Calculated properties

[r2SCAN] Ta2N3F (space group #12): net moment = 0.00 μB per atom